DFT results

MgCu2-type V$_2$Zr, $\mathrm{v_{Zr}}^{×}$ defect, 24-atom cell / LAK / density of states within about 0.4 eV of the Fermi energy: 1.406 states/eV per atom